Relaxed structures from a DFT study of the reaction O-Ta(NMe2)4* + OH → O-Ta(NMe2)3(OH)* + NMe2 (ligand's substitution by a radical; following O-H* + Ta(NMe2)5 → O-Ta(NMe2)4* + HNMe2; the grafted Ta is bonded to one O of the surface) on α-cristobalite SiO2(101) with 4.9 single silanols per nm²

They can include metastable forms and reference structures, such as a clean host or a free molecule. Learned potentials proposed many of the starting structures, and made any amorphous part.

A slab (C6H34N3O65Si32Ta), relaxed in r2SCAN+rVV10 with the first 40 atoms held:
141
Lattice="12.8567 0 0 -2.0524 12.6918 0 0 0 27.5" pbc="T T F"
H 7.08 2.814 6
H 3.353 5.987 6
H -0.375 9.16 6
H 8.755 12.333 6
H 1.73 0.184 6.474
H 10.859 3.357 6.474
H 7.132 6.53 6.474
H 3.405 9.703 6.474
O 5.86 1.102 7.332
O 2.133 4.275 7.332
O 11.262 7.448 7.332
O 7.535 10.621 7.332
Si 6.589 2.542 7.355
Si 2.862 5.715 7.355
Si -0.866 8.888 7.355
Si 8.264 12.061 7.355
Si 2.254 0.294 7.843
O 9.266 0.518 7.774
Si 11.383 3.467 7.843
O 5.539 3.691 7.774
Si 7.656 6.64 7.843
O 1.812 6.864 7.774
Si 3.929 9.813 7.843
O 10.942 10.037 7.774
O 0 2.816 7.898
O 9.129 5.989 7.898
O 5.402 9.162 7.898
O 1.675 12.335 7.898
Si 5.232 0.017 8.345
O 2.383 1.84 8.29
Si 1.505 3.19 8.345
O 11.512 5.013 8.29
Si 10.634 6.363 8.345
O 7.785 8.186 8.29
Si 6.907 9.536 8.345
O 4.058 11.358 8.29
O 7.806 2.577 8.414
O 4.078 5.75 8.414
O 0.351 8.923 8.414
O 9.48 12.096 8.414
Si 9.109 1.721 8.844
Si 1.647 8.064 8.849
O 10.408 2.679 8.863
Si 5.377 4.892 8.856
O 6.68 5.847 8.864
O 2.953 9.016 8.866
Si 10.78 11.239 8.851
O -0.774 12.193 8.864
O 5.278 0.643 9.829
O 1.55 3.833 9.824
O 10.642 7.005 9.827
O 6.909 10.149 9.837
O 8.945 1.132 10.335
O 1.41 7.485 10.338
O 5.183 4.328 10.359
O 10.582 10.679 10.353
O 0.098 2.163 11.222
Si 4.625 0.39 11.276
Si 0.887 3.576 11.265
O 9.173 5.4 11.287
Si 9.995 6.794 11.288
Si 6.277 9.943 11.308
O 1.785 11.668 11.261
O 5.473 8.538 11.352
O 3.595 1.597 11.588
O -0.132 4.776 11.609
O 9.014 8.023 11.643
O 5.285 11.179 11.629
Si 9.435 1.395 11.853
Si 5.672 4.521 11.893
Si 1.934 7.661 11.857
Si -1.751 10.886 11.872
O 3.4 7.014 12.01
O 10.894 0.758 12.132
O 7.141 3.889 12.107
O -0.287 10.243 12.062
O 9.566 2.967 12.179
O 5.786 6.081 12.298
O 2.082 9.219 12.263
O -1.615 12.453 12.254
O 5.771 0.426 12.414
Si 12.442 1.127 12.362
O 2.04 3.565 12.404
Si 8.676 4.303 12.375
O 11.179 6.77 12.39
Si 4.911 7.436 12.407
O 7.465 9.98 12.402
Si 1.255 10.604 12.368
Si 3.372 2.709 12.742
O 8.365 0.671 12.817
O 4.629 3.72 12.844
Si -0.369 5.898 12.754
O 0.905 6.893 12.845
Si 8.798 9.15 12.792
Si 5.081 12.311 12.772
O 10.068 10.146 12.861
O -0.198 1.817 13.829
O 1.469 11.25 13.845
O 8.822 4.882 13.883
O 5.058 7.977 13.926
H 3.357 1.022 14.198
H 0.71 1.791 14.16
O 3.071 1.944 14.157
H -0.452 4.238 14.245
H 9.706 5.127 14.181
O -0.685 5.171 14.176
O 4.967 11.654 14.223
O 8.636 8.506 14.27
H 4.45 8.665 14.257
H 7.824 8.012 14.427
H 2.157 10.789 14.371
H 7.143 12.543 15.008
H 8.277 11.195 15.124
O 3.426 9.849 15.267
H 6.102 2.055 15.468
C 7.611 11.848 15.7
H 7.68 1.311 15.752
H 2.898 9.303 15.855
Ta 4.679 11.198 16.089
C 6.707 1.508 16.202
N 6.622 11.056 16.429
H 8.228 12.42 16.404
H 4.094 1.067 16.547
N 6.048 0.272 16.595
H 7.978 9.472 16.713
H 6.861 2.16 17.071
C 4.755 0.501 17.214
H 3.704 8.267 17.195
C 7.301 10.105 17.298
H 2.22 12.244 17.458
H 6.584 9.469 17.813
N 4.201 10.23 17.802
H 7.907 10.633 18.047
H 4.866 1.079 18.141
C 3.736 8.891 18.09
H 2.74 8.895 18.557
H 4.413 8.387 18.794
H 4.837 11.942 18.863
C 4.486 10.927 19.051
H 5.258 10.401 19.628
H 3.587 10.986 19.679
